Simulation summary

gaseous GaH(AsH3), name: (arsine)hydridogallium | binary-encounter-Bethe (BEB) theory on G0W0 levels//ωB97X-D3(BJ) (remark: not checked against measurements) | incident electron energy at maximum ionization cross section 57 eV
hydroxylated α-cristobalite SiO2(101) (single silanols, 4.9 OH/nm²), Y atom (in C12H14Y; bonded to 10 C, and to 2 O of the surface) of the adsorbed product of the step O-H* + Y(MeCp)3 → O-Y(MeCp)2* + MeCpH, adsorbate coverage of 0.61 per nm² | r2SCAN ΔSCF on r2SCAN+rVV10 geometries (remark: not checked against measurements; the product may have lower forms; less sure for a transition metal in a compound) | core-level Y 3d5/2 binding-energy shift (relative to Y bonded to 15 C in gaseous Y(MeCp)3) -0.14 eV | initial-state part of the Y 3d5/2 shift (relative to Y bonded to 15 C in gaseous Y(MeCp)3) 0.11 eV | final-state (screening) part of the Y 3d5/2 shift (relative to Y bonded to 15 C in gaseous Y(MeCp)3) -0.25 eV
ZrO2 (polar orthorhombic Pca2₁) doped with Zn on 3.12% of the cation sublattice and charge-balanced by vacancies on 1.56% of O sites, (111) layer, +2% biaxial strain, one quasi-random Zr31ZnO63 structure, lowest polarization-inversion path found with no constraint on the path, 32 formula units | HSE06 on r2SCAN+rVV10 geometries (remark: not checked against measurements) | switching barrier E_b 10.7 meV per formula unit
Ga-site Pb in free-standing GaS single layer | r2SCAN+rVV10 + spin-orbit coupling (remark: such values missed their lab check) | (+1/0) charge transition level above the VBM 1.41 eV | (+1/0) charge transition level below the CBM 1.39 eV | (+1/0) charge transition level relative to the vacuum level -5.08 eV | (0/−1) charge transition level above the VBM 2.12 eV | (0/−1) charge transition level below the CBM 0.69 eV | (0/-1) charge transition level relative to the vacuum level -4.37 eV
a-In-Zn-O (cation ratio In:Zn = 1:2), O atom (neighbours Zn at 1.97 Å (which has 4 O), Zn at 1.99 Å (5 O), Zn at 2.11 Å (4 O), In at 2.15 Å (6 O)), melt-quench model no. 5, without defects, 1 eV smearing, energy calibration from the experimental ZnO peak position | r2SCAN with half a core hole (remark: such values missed their lab check; a learned potential made the glass) | oxygen K-edge photoabsorption onset (defined by σ reaching 0.25 Mb) 531.75 eV | E_centroid (O K-edge XAS, 528–548 eV) 538.68 eV | photon energy of the 1st of 2 absorption maxima at the oxygen K edge 534.6 eV | O K-edge photoabsorption peak location (no. 2 of 2) 538.3 eV
aqueous cleavage of the Ge-Si bond of GeH2-Si on an edge of a ten-atom cage cut from silicon and capped with H, as on a (100) face, with Si elsewhere (a cluster model of SiGe) by F⁻, 3 additional explicit water molecules, 1 M etchant, direct pathway without adduct formation | PBE0-D3(BJ)/SMD//B3LYP-D4 (remark: this method missed its lab check; ωB97M-V's barriers for Ge and SiGe are far above those from measured etch rates) | largest free energy barrier at 25 °C measured from the reactants or any preceding minimum 161.2 kJ/mol | base-10 logarithm of the per-bond Eyring rate in s⁻¹ at 25 °C and an etchant concentration of 1 mol L⁻¹ -15.4
amorphous mixed oxide of indium, gallium and zinc in the atomic proportions 2:1:2, O atom (bonded to 3 In; 2.09 Å from the defect) at interstitial H (charge +1; as a hydroxyl; nearest metals Zn at 2.5 Å, Zn at 2.6 Å, In at 2.8 Å, In at 2.8 Å and In at 3.2 Å) | LAK on r2SCAN geometries (remark: such values missed their lab check; a learned potential made the glass; includes a lasting rearrangement of the glass) | ¹⁷O QCC (C_Q) 3.81 MHz
W_Ru defect 0.3 Å below the Ru(10-11) surface | rev-vdW-DF2 (remark: this method missed its lab check on pure metals) | W_Ru defect formation energy with chemical potentials from solid W and solid Ru 0.02 eV | energy change on moving the impurity to this site from an equivalent site 4.4 Å below the surface 0.29 eV
molybdenum in Im-3m, no. 229, I trapped at a vacancy, vacancies in thermal equilibrium, HI and H2 partial pressures of 1 bar each, neglecting compound formation | RPBE on rescaled r2SCAN geometries (remark: not checked against measurements) | base-10 logarithm of the solid solubility of iodine at 100 °C in atoms per matrix atom -56.0 | base-10 logarithm of the solid solubility of iodine at 400 °C in atoms per matrix atom -33.4 | base-10 logarithm of the solid solubility of iodine at 800 °C in atoms per matrix atom -22.9
Hf–O bond cleavage by F⁻ in the hafnium silicate cluster model Hf(OH)3-OSi(OH)3 in aqueous solution, with 3 extra explicit water molecules and 1 M etchant, route where the new group first attaches to the metal | ωB97M-V/SMD//B3LYP-D4 (remark: this method missed its lab check; includes the metal's uptake of water; the metal may hold too few waters; forms with a further bridge, which can be much lower, were left out) | electronic energy of the reactant complex relative to the isolated reactants -146.6 kJ/mol | electronic energy of the first transition state (Hf-F bond formation) relative to the separated reactants -123.2 kJ/mol
bare wurtzite ZnO(10-10), ordered monolayer of the sulfonic acid C10H5F17O3S (R-SO3H → RSO3* + H*, R = 1H,1H,2H,2H-perfluorodecyl, H* on a surface anion), 1.99 molecules per nm², 1 per cell | rev-vdW-DF2 | count of tail torsion angles in the gauche state 0 per cell | number of adsorbate–surface bonds averaged over the molecules 2 per molecule | average O(molecule)–Zn(surface) bond distance 2.00 Å
hydroxylated monoclinic ZrO2(001), with 7.5 bridging OH per nm², surface Zr atom (bonded to 6 O, and to N of the adsorbate; 1.0 Å below the adsorbate-free surface's top heavy atom) beside the adsorbed product of the step O-H* + O-Hf(C5H5)(NMe2)2* → (O)2Hf(C5H5)(NMe2)* + HNMe2 (earlier: HfCp(NMe2)3 binds at O-H and loses NMe2 as HNMe2), coverage 0.93 per nm² | r2SCAN+rVV10 (remark: the product may have lower forms) | shortest Zr–O bond length 2.00 Å | longest Zr–O bond length 2.41 Å | Zr–N bond length to the adsorbate 2.45 Å
fourth intermediate in the aqueous cleavage of the Si-O bond of SiF3-OSn(OH)3 (a cluster model of a silicate of Sn) by H3PO4, 3 further explicit waters, etchant at 1 mol/L, associative path; at this point: adduct | ωB97M-V/SMD//B3LYP-D4 | Wiberg index of the scissile Si–O bond to the leaving group 0.44 | IAO-derived charge of the silicon center 1.94 e | leaving-oxygen IAO charge -0.83 e
α-AlF3 (11-20) surface, ligand transfer F* + TiCl4 → Cl* + TiFCl3, which hands Cl to a top Al atom (originally bonded to 5 F), 1.39 nm² surface cell | HSE06-D3(BJ)//r2SCAN+rVV10 (remark: r2SCAN+rVV10 missed its lab check on barriers; a higher saddle may lie on the way; a lower path may exist; a more strongly bound state lies off this path) | overall activation energy with desorption included, taken as the largest climb from any state to a later one 1.53 eV
NiAl in Pm-3m, Ti-O pair (Ti on Al's site and O off-centre on a vacant Ni site), CsCl type structure, 108-site supercell | RPBE on rescaled r2SCAN geometries (remark: not checked against measurements; may include binding to the vacancy beside O; only an order of magnitude, with no vibrational entropy) | log10 of the equilibrium association constant K = [XY]/([X][Y]) in dilute solution at 100 °C (pair and free-solute concentrations per host atom) 7.5 | log10 of the equilibrium association constant K = [XY]/([X][Y]) in dilute solution at 400 °C (pair and free-solute concentrations per host atom) 4.6
clean β-Ga2O3(010) surface, surface Ga atom (bonded to 3 O, and to F of the adsorbate; 0.1 Å below the adsorbate-free surface's top heavy atom) beside reacted hexafluorobutadiene (split into F (on Ga) and C4F5 (on Ga and O)), adsorbate coverage of 0.73 per nm² | HSE06 ΔSCF on r2SCAN+rVV10 geometries (remark: its lab check passed, but had no case like this; the surface is metastable, as it has a lower form; other products may be lower) | XPS chemical shift of Ga 2p3/2 from the substrate component 0.05 eV
C2H2* → CHC* + H* on the Sc/Si-terminated ScSi(010) surface (lattice constants c < a < b) | harmonic transition-state theory on RPBE//rev-vdW-DF2 | decadic logarithm of the forward rate coefficient in s⁻¹ at 200 °C 5.4 | decadic logarithm of the forward rate coefficient in s⁻¹ at 300 °C 6.9 | decadic logarithm of the forward rate coefficient in s⁻¹ at 400 °C 8.0 | log10 of the reverse rate constant in s⁻¹ at 300 °C, per site at unit coverages 5.5 | log10 of the reactive sticking probability at 300 °C 0.0
gaseous La(NH2)(OEt)2⁺, doublet, cation of: amidodiethoxolanthanum | ωB97X-D3(BJ) | Hirshfeld partial charge on lanthanum 1.17 e | stockholder (Hirshfeld) charge on the amido ligand 0.27 e | q_Hirshfeld(OEt) -0.22 e | Hirshfeld N_α − N_β for the La atom 0.03 | amido ligand spin population (Hirshfeld) 0.96 | Hirshfeld spin population on each ethoxo ligand 0.01
single Re atom on free-standing monolayer 1H-MoTe2 with a single Mo vacancy | HSE06+rVV10 on r2SCAN+rVV10 geometries (remark: the same calculation in r2SCAN+rVV10 missed its lab check) | adsorption energy at the most stable site, relative to the isolated atom (positive = bound) 10.25 eV | energy at the penetration transition state, referenced to the free atom -3.38 eV | energy of the lowest-energy site referenced to the adatom on the pristine sheet -8.99 eV | energy at the top of the pass-through path measured from the adatom state on the pristine monolayer -2.12 eV
gas-phase reaction Hf(CH3O)(MeCp)2(CH3) + B(OH)(OSiH3)2 → Hf(OB(OSiH3)2)(CH3O)(MeCp)2 + CH4, second reactant: a molecular model of boron's hydroxyl; surface modeled: silica | r2SCAN-D4//ωB97X-D3(BJ) (remark: not checked against measurements; another of the model's groups binds in the highest saddle, which may lie too low) | activation enthalpy at 298 K relative to the separated reactants on the singlet surface 7.2 kJ/mol
gaseous GaMe2(StBu), name: (tert-butanethiolato)dimethylgallium | binary-encounter-Bethe (BEB) theory on Hartree-Fock orbitals with an ωB97M-V threshold (remark: this method missed its lab check) | peak electron-impact TICS 23.1 Å²
reaction Ni(CH2CHCH2)Cp(g) + 8 HCOOH(g) → Ni(s) + 16 CO(g) + 13 H2(g) | ωB97M(2) with measured sublimation enthalpies (remark: the same calculation in ωB97M-V missed its lab check) | Δ_rH(298 K) 12.12 eV
polar orthorhombic (Pca21) Hf0.5Zr0.5O2 with Zn on 3.12% of the cation sites and W on 3.12% of the cation sites, σ = 0, Hf15Zr15ZnWO64 SQS (one configuration), homogeneous P reversal through Pbcm, O anions traversing the metal planes | r2SCAN+rVV10 (remark: this method missed its lab check; real films switch at far lower fields) | E_c,int from the path's maximum slope, forward direction 15.6 MV/cm | E_c,int from the path's maximum slope, backward direction 15.4 MV/cm
nickel monosilicide in Pnma, no. 62, Ni self-interstitial | GGA-PBEsol (remark: the same calculation in r2SCAN missed its lab check on diffusion in compounds; the path runs obliquely to this direction) | a-axis diffusion barrier 2.05 eV | total activation enthalpy of diffusion along [100], ΔH_f + ΔH_m, at stoichiometry and 300 °C 3.37 eV
free-standing HfO2 slab (parent phase: monoclinic P21/c, orientation: (-111), cation layers: 6), with 2 H2O taken up on each face, doped with 2 N for O and 1 O vacancy per 44 Å² cell, dopants in the middle layers | r2SCAN+rVV10 (remark: not checked against measurements) | mean cation CN of N 4 | average bond length d_avg at the N site 2.120 Å | average Bader charge of N -1.70 e | shortest distance from O vacancy to N 2.23 Å | shortest N–N distance 3.68 Å | mean bond-vector change far from the dopant atoms 0.02 Å
Aurivillius-phase SBT in Cmc21, no. 36, Ce dopant on a Ta site, atoms exchanged with reservoirs of the pure elements | HSE (remark: a hybrid suits this metal reservoir poorly; not checked against measurements) | defect formation energy E^f for a mid-gap Fermi level 0.92 eV | most stable charge state with the Fermi level at midgap -1 e | formation energy (charge +1, Fermi level at VBM) 0.58 eV | formation energy (charge -1, Fermi level at VBM) 2.80 eV
breaking of the silicon-oxygen (Si-O) bond of Si(C6H5)(OH)2-OSiH3, a cluster model of a low-k film or a silane monolayer, by the F⁻ anion in water, explicit solvation by 3 further H2O, 1 mol dm⁻³ etchant, by an associative mechanism | r2SCAN-D4/SMD//B3LYP-D4 (remark: this method missed its lab check; the change with temperature is unreliable) | base-10 logarithm of the per-bond Eyring rate in s⁻¹ at 80 °C and an etchant concentration of 1 mol L⁻¹ 3.5
amorphous In-Zn oxide (In:Zn = 2:1), O atom (bonded to 3 In and 1 Zn; 2.73 Å from the defect) at an O vacancy holding two H (charge +2; as one H on metal and a hydroxyl; the missing O was bonded to 4 In; nearest metals In at 1.9 Å, In at 2.4 Å, In at 2.5 Å, In at 2.9 Å and Zn at 3.5 Å) | r²SCAN (remark: such values missed their lab check; a learned potential made the glass) | ¹⁷O QCC (C_Q) -2.02 MHz | quadrupole asymmetry parameter η 0.59
β-Si3N4(0001) with 6.0 NH2 and 6.0 NH per nm², reaction N-H* + SiHMe3 → N-SiMe3* + H2 (first ligand exchange), 1.50 nm² cell | r2SCAN+rVV10 | E_HOMO − E_vac of the slab after the reaction step with any gaseous product removed -4.43 eV | vacuum-aligned lowest empty level of the slab after reaction and purge of any gaseous product -0.64 eV | net change over the step in the simulation cell's out-of-plane dipole (positive outwards, initial surface to final surface, any gas-phase product removed) -0.15 e Å
F⁻-induced Mo–O bond scission in the MoO3 model cluster MoO2(OH)-OMoO2OH in water, with 6 extra explicit water molecules and 1 M etchant, route where the new group first attaches to the metal | ωB97M-V/C-PCM//B3LYP-D4 (remark: this method missed its lab check; the change with temperature is unreliable; rough, as its top isn't a saddle; the metal has fewer neighbors than in many solids, so may react far more easily than its film; the metal may hold too few waters; ωB97M-V's barriers on metals are below measured ones; forms with a further bridge, which can be much lower, were left out) | base-10 logarithm of the per-bond Eyring rate in s⁻¹ at 80 °C and an etchant concentration of 1 mol L⁻¹ 4.2
reaction Hf(NH3)CpCl* → Hf(NH3)(Cp)* + Cl* on Hf/N-terminated HfN(100) | harmonic transition-state theory on r2SCAN+rVV10//rev-vdW-DF2 (remark: the same calculation in rev-vdW-DF2 missed its lab check on barriers; a lower minimum than the products' lies just after the saddle) | log10 of the reverse rate constant in s⁻¹ at 300 °C, per site at unit coverages 9.9
Ga and Y co-doped wurtzite AlN (4.17% and 4.17% of cation sites, respectively), fully relaxed, one Al44Ga2Y2N48 SQS, lowest unconstrained polarization switching pathway found for 48 f.u. | HSE06 on r2SCAN+rVV10 geometries (remark: not checked against measurements) | switching barrier E_b 82.6 meV per formula unit